DFT results

Mg3HfZn4 [I4/mmm] was studied in r2SCAN, where its average imaginary part of the interband relative permittivity (800–2500 nm) equals 42.
tetragonal AlPdCaSi2 [No. 119] was studied in r2SCAN, where its average imaginary part of the interband relative permittivity (800–2500 nm) equals 12.
Within r2SCAN, La2MgNi4As3 [P-4m2] is found to have an average imaginary part of the interband relative permittivity (800–2500 nm) of 24.
Within r2SCAN, orthorhombic RuNbSi [No. 46] is found to have an average imaginary part of the interband relative permittivity (800–2500 nm) of 37.
orthorhombic PtRuFeNb [No. 47] was studied in r2SCAN, where its average imaginary part of the interband relative permittivity (800–2500 nm) equals 31.
orthorhombic In4Pt2LaSr [No. 38] was studied in r2SCAN, where its average imaginary part of the interband relative permittivity (800–2500 nm) equals 31.
orthorhombic Al2Au10Sr [No. 69] was studied in r2SCAN, where its average imaginary part of the interband relative permittivity (800–2500 nm) equals 58.
Within r2SCAN, orthorhombic Al2GaMgSr [No. 44] is found to have an average imaginary part of the interband relative permittivity (800–2500 nm) of 22.
orthorhombic Pt2Si3 [No. 62] was studied in r2SCAN, where its average imaginary part of the interband relative permittivity (800–2500 nm) equals 24.
orthorhombic Pd2RhLa3 [No. 65] was studied in r2SCAN, where its average imaginary part of the interband relative permittivity (800–2500 nm) equals 13.
Within r2SCAN, tetragonal InMn2Hf3 [No. 123] is found to have an average imaginary part of the interband relative permittivity (800–2500 nm) of 23.
Within r2SCAN, MgCu4Sn [F-43m] is found to have an average imaginary part of the interband relative permittivity (800–2500 nm) of 34.
orthorhombic SnAlZnSc [No. 47] was studied in r2SCAN, where its average imaginary part of the interband relative permittivity (800–2500 nm) equals 22.
Within r2SCAN, tetragonal Co2MoTi3 [No. 123] is found to have an average imaginary part of the interband relative permittivity (800–2500 nm) of 46.
Y2Ir2In [Immm] was studied in r2SCAN, where its average imaginary part of the interband relative permittivity (800–2500 nm) equals 27.
Within r2SCAN, hexagonal Ta4CP2 [No. 189] is found to have an average imaginary part of the interband relative permittivity (800–2500 nm) of 43.
tetragonal Pt6YGe [No. 123] was studied in r2SCAN, where its average imaginary part of the interband relative permittivity (800–2500 nm) equals 28.
orthorhombic Zr2BC [No. 63] was studied in r2SCAN, where its average imaginary part of the interband relative permittivity (800–2500 nm) equals 14.
Within r2SCAN, AuCu3-type Pd3Y is found to have an average imaginary part of the interband relative permittivity (800–2500 nm) of 5.2.
Within r2SCAN, tetragonal Sn4Ga3CuSr2 [No. 115] is found to have an average imaginary part of the interband relative permittivity (800–2500 nm) of 21.
Within r2SCAN, tetragonal GaV2Nb [No. 123] is found to have an average imaginary part of the interband relative permittivity (800–2500 nm) of 34.
Within r2SCAN, monoclinic InNi2Tm4Ge4 [No. 12] is found to have an average imaginary part of the interband relative permittivity (800–2500 nm) of 24.
tetragonal Zn4CuSr2Si3 [No. 115] was studied in r2SCAN, where its average imaginary part of the interband relative permittivity (800–2500 nm) equals 18.
Within r2SCAN, tetragonal Zn4Ca2GeSi3 [No. 115] is found to have an average imaginary part of the interband relative permittivity (800–2500 nm) of 18.
monoclinic BiAg5Se5 [No. 12] was studied in r2SCAN, where its average imaginary part of the interband relative permittivity (800–2500 nm) equals 13.
Within r2SCAN, monoclinic RuTb2Ge2 [No. 12] is found to have an average imaginary part of the interband relative permittivity (800–2500 nm) of 27.
Y2CoCuAl4 [Amm2] was studied in r2SCAN, where its average imaginary part of the interband relative permittivity (800–2500 nm) equals 28.
orthorhombic InZr3S [No. 63] was studied in r2SCAN, where its average imaginary part of the interband relative permittivity (800–2500 nm) equals 30.
Within r2SCAN, tetragonal ZnAu3Cu12 [No. 123] is found to have an average imaginary part of the interband relative permittivity (800–2500 nm) of 16.
LaYCo2Sn2C [Cm] was studied in r2SCAN, where its average imaginary part of the interband relative permittivity (800–2500 nm) equals 22.
monoclinic La6Ge2SbSe3 [No. 12] was studied in r2SCAN+rVV10, where its average imaginary part of the interband relative permittivity (800–2500 nm) equals 6.0.
Within r2SCAN+rVV10, MnCrS4 [P2/m] is found to have an average imaginary part of the interband relative permittivity (800–2500 nm) of 14.